{"formula": "GeHfIrLi", "sg": "F-43m, No. 216", "case": "[001], [110] shear strain component = +4.5%", "xc": "r2SCAN", "softest optical mode frequency at q = 0 (negative if unstable) [cm^-1]": 147.5, "one-third of the trace of the high-frequency dielectric tensor": 15.62, "isotropically averaged refractive index n(λ → ∞)": 3.953}
{"formula": "Cu3Rh", "sg": "Pmm2, No. 25", "xc": "AM05", "remark": "doubtful", "mean carrier speed at the Fermi energy [10⁵ m/s]": 3.525}
{"formula": "CaMg2Zn3", "sg": "P4/mmm, No. 123", "xc": "PBEsol", "density of states N(E) averaged over approximately EF ± 0.4 eV [states/eV per atom]": 0.386}
{"formula": "Cd2Al2O5", "sg": "Ima2", "xc": "HSE06", "computed direct band gap [eV]": 2.530, "hole effective mass mh* harmonically averaged over directions [m0]": 1.970}
{"formula": "Al2C4TaTi5", "sg": "P-3m1, No. 164", "xc": "r2SCAN", "lattice parameter a [Å]": 3.086, "length of lattice vector c [Å]": 18.64, "D_calc [g/cm³]": 5.640, "average nearest-neighbor distance ⟨dNN⟩ [Å]": 2.236}
{"formula": "GaY2Zn", "sg": "Immm, No. 71", "xc": "r2SCAN", "computed band gap [eV]": 0.00}
{"formula": "silicon(IV) oxide (SiO2)", "sg": "Ibam, No. 72", "case": "-3.6% axial strain along [100] at fixed cross-section", "xc": "PBEsol", "softest optical mode frequency at q = 0 (negative if unstable) [cm^-1]": -35.52, "one-third of the trace of the high-frequency dielectric tensor": 2.484, "isotropically averaged refractive index n(λ → ∞)": 1.576, "measured": "unstrained SiO2 (amorphous): electronic permittivity 2.13 (293 K, square of refractive index); unstrained SiO2 (quartz, P3121): refractive index 1.542 (single crystal, at 589.3 nm)"}
{"formula": "CdMnO2Se2Sr2", "sg": "Cm, No. 8", "xc": "PBEsol", "bulk modulus B0 [GPa]": 58}
{"formula": "Ga3InSb4", "sg": "Pmm2, No. 25", "xc": "PET-OMat-S (machine-learned potential)", "softest optical mode frequency at q = 0 (negative if unstable) [cm^-1]": 40.15, "average κL at 300 K [W m-1 K-1]": 10.76, "orientation-averaged phonon thermal conductivity at 300 K for isotopically pure material [W m-1 K-1]": 10.85}
{"formula": "In3Al2NSb4", "sg": "R3m", "xc": "PET-OMAD-S (machine-learned potential)", "remark": "without LO-TO splitting", "ω_max(Γ) [cm^-1]": 692}
{"formula": "Cu2Ni", "sg": "I4/mmm, No. 139", "xc": "EAM (force field)", "V/N [A^3/atom]": 11.5}
{"formula": "AsGeNi2Y", "sg": "I4mm, No. 107", "xc": "HSE06", "V/N [A^3/atom]": 15.7}
{"formula": "LaLu3O4F4", "sg": "Imm2", "xc": "PBEsol", "computed band gap [eV]": 2.58}
{"formula": "RhTi3Zn2", "sg": "P4mm, No. 99", "xc": "PBEsol", "remark": "without LO-TO splitting", "ω_max(Γ) [cm^-1]": 298}
{"formula": "MoNb2Ti", "sg": "F-43m, No. 216", "xc": "HSE06", "remark": "doubtful: it includes the strain energy of another functional's geometry", "ΔEf [eV/atom]": 0.03}
{"formula": "Hf2N4Ta3", "sg": "P-3m1, No. 164", "xc": "HSE06", "remark": "doubtful: it includes the strain energy of another functional's geometry", "ΔEf [eV/atom]": -1.29}
{"formula": "GaNi8", "sg": "I4/mmm, No. 139", "xc": "PBEsol", "V/N [A^3/atom]": 10.6}
{"formula": "indium(II) sulfide (InS)", "sg": "R-3m, No. 166", "case": "[11-20], [0001] shear strain component = +4.5%", "xc": "SevenNet-0+D3(BJ) (machine-learned potential)", "elastic strain energy [meV atom⁻¹]": 1.368, "τ [GPa]": 0.365}
{"formula": "AuCu3Pt2", "sg": "P4/mmm, No. 123", "xc": "r2SCAN", "D_calc [g/cm³]": 15.69, "average nearest-neighbor distance ⟨dNN⟩ [Å]": 2.600, "lattice parameter a [Å]": 3.051, "length of lattice vector c [Å]": 8.845, "avg. NN distance at the Pt site (14 neighbors) [Å]": 2.775}
{"formula": "K3RbS2", "sg": "P-4m2, No. 115", "xc": "PET-OMAD-S (machine-learned potential)", "bulk modulus B0 [GPa]": 19}
{"formula": "NbNi2TiZn2", "sg": "P-3m1, No. 164", "xc": "r2SCAN", "lattice parameter a [Å]": 4.254, "length of lattice vector c [Å]": 5.114, "D_calc [g/cm³]": 8.058, "average nearest-neighbor distance ⟨dNN⟩ [Å]": 2.490, "minimum first-shell coordination distance d_min of Zn [Å]": 2.457, "distance from zinc to the furthest atom in its first coordination sphere [Å]": 2.788}
{"formula": "HfN2V", "sg": "P-6, No. 174", "xc": "vdW-DF2", "computed band gap [eV]": 0.00}
{"formula": "Br6In2KLa", "sg": "R3, No. 146", "xc": "PBEsol", "ΔEf [eV/atom]": -1.50}
{"formula": "AlAs3Ga2", "sg": "C222_1, No. 20", "xc": "PBEsol", "softest optical mode frequency at q = 0 (negative if unstable) [cm^-1]": 70.55}
{"formula": "AgGaPd2", "sg": "P4/mmm, No. 123", "xc": "PET-OMat-S (machine-learned potential)", "G_VRH [GPa]": 40.60, "VRH-averaged elastic modulus E [GPa]": 109.7, "elastic constant C11 [GPa]": 171.1, "elastic constant C12 [GPa]": 91.09, "elastic constant C13 [GPa]": 106.9, "elastic constant C33 [GPa]": 150.3}
{"formula": "HfSe2Te2Ti", "sg": "P2/m, No. 10", "case": "uniaxial strain ∥ [010]: -1%", "xc": "HSE06+D3(BJ)", "softest optical mode frequency at q = 0 (negative if unstable) [cm^-1]": -213.2}
{"formula": "Cl6Rb2Se", "sg": "Fm-3m, No. 225", "xc": "HSE06", "lattice parameter a [Å]": 10.22, "D_calc [g/cm³]": 2.881, "average nearest-neighbor distance ⟨dNN⟩ [Å]": 2.667, "measured": "a = 10 Å (K2PtCl6 type (J1_1)), density 3.07 g/cm³ (cubic I1_1)"}
{"formula": "LaIr2B2C", "sg": "I4/mmm", "xc": "r2SCAN+SOC", "density of states N(E) averaged over approximately EF ± 0.2 eV [states/eV per atom]": 0.384}
{"formula": "Cu4Ni", "sg": "I4/m, No. 87", "xc": "HSE06", "remark": "without LO-TO splitting", "ω_max(Γ) [cm^-1]": 230}
{"formula": "In3Na3S5Se", "sg": "P31m, No. 157", "case": "under 0.5 GPa", "xc": "GW (G₀W₀@HSE06)", "computed direct band gap [eV]": 3.375}
{"formula": "AuCuPt2", "sg": "I4/mmm, No. 139", "xc": "PBEsol", "ΔEf [eV/atom]": 0.00}
{"formula": "As2GaIn5N2P2", "sg": "P1, No. 1", "xc": "r2SCAN", "density of states N(E) averaged over approximately EF ± 0.4 eV [states/eV per atom]": 0.046, "maximum zone-centre phonon frequency ω_max of the modelled cell [cm^-1]": 512.8, "energy relative to the composition-weighted average of Ga3NPAs and In3NPAs in their Cm forms [meV atom⁻¹]": 33.17}